First-principles data

DFT-PBEsol run on TaFe4Rh (F-43m, no. 216), Ru_Fe center, substitution level 1/16 finished: substitution energy = 0.54 eV
AM05 run on Ca2MgPt4Al3 (P-4m2, no. 115), Cd_Mg center, substitution level 1/4 (remark: doubtful: it includes the strain energy of another functional's geometry) finished: substitution energy = 0.68 eV
DFT (LDA) run on silicon (Ia-3, no. 206), Mg_Si center, substitution level 1/64 (remark: doubtful: it includes the strain energy of another functional's geometry) finished: substitution energy = 0.91 eV
DFT-PBEsol run on magnesium germanium arsenide (I-42d, no. 122), Ni_Ge center, substitution level 1/8 finished: substitution energy = 1.45 eV
AM05 run on zinc-blende magnesium telluride, Ge_Te center, substitution level 1/16 (remark: doubtful: it includes the strain energy of another functional's geometry) finished: substitution energy = 3.97 eV
SevenNet-l3i5 (machine-learned potential) run on Sr2ZnTe2F2 (P-4m2), O substituting for F (site 2 of 2), 1 in 8 finished: substitution energy = 1.84 eV
optB88-vdW run on Sr2AgAuO4 (C2/m, no. 12), Ca_Sr center, substitution level 1/6 (remark: doubtful: it includes the strain energy of another functional's geometry) finished: substitution energy = -0.16 eV
DFT-PBEsol run on HfNb2CN2 (I4mm, no. 107), F_C center, substitution level 1/5 (remark: doubtful) finished: substitution energy = -1.21 eV